Calculated properties

- otherwise H-terminated Si(111), band of the Si-H stretch of SiH bonded to three Si (3 modes per cell) at the reacting site after the step SiH2Cl2(g) → SiHCl2* + H* (at two neighbouring top atoms (bare Si and bare Si)), simulation cell of 1.2 nm²: DFT-PBEsol (remark: the product may have lower forms) mean bond length ⟨r⟩ of the stretching bonds 1.506 angstrom
- SiO2(101) (α-cristobalite, 4.9 single silanols/nm²), band of the O-H stretch of OH bonded to Mo (one mode per cell) at the reacting site after the step O-MoCl4* + H2O + H2O → O-MoCl3(OH)* + HCl + H2O (earlier: MoCl5 binds at O-H and loses Cl as HCl), simulation cell of 1.6 nm²: rev-vdW-DF2 (remark: the product may have lower forms) mean bond length ⟨r⟩ of the stretching bonds 0.981 angstrom
- β-Si3N4(0001) with 6.0 NH2 and 6.0 NH per nm², band of the Si-N stretch of NH2 bonded to Hf and Si (mixed with the motion of the slab's own bonds; one mode per cell) at the reacting site after the step N-H* + Hf(NEtMe)4 → N-Hf(NEtMe)3* + HNEtMe, 1.5 nm² cell: DFT-PBEsol (remark: the product may have lower forms) mean bond length ⟨r⟩ of the stretching bonds 1.764 angstrom